DFT results

compound; system; method; remark; result
bilayer of H-MoSTe (S-Mo-Te from the bottom) on H-MoSTe (Te-Mo-S from the bottom) in AbA AbA stacking; sites labeled bottom to top, uppercase for anions and lowercase for cations; LDA; "not checked against measurements; rough, as the gap is nearly or fully closed"; "total energy referenced to the AbA BcB-stacked structure 88.69 meV per unit cell; interlayer distance between facing atomic planes 3.577 Å"
a bilayer of H-WSeTe (Te-W-Se from the bottom) on H-WSeTe (Se-W-Te from the bottom) with its upper layer shifted 5/12 of the cell's long diagonal from AbA AbA stacking; sites lettered from the bottom, anions in capitals, AbA BcB is at 1/3; r2SCAN+rVV10; not checked against measurements; "total energy referenced to the AbA BcB-stacked structure 8.04 meV per unit cell; interlayer distance between facing atomic planes 3.746 Å; ΔV (top vacuum − bottom vacuum) -18.1 mV"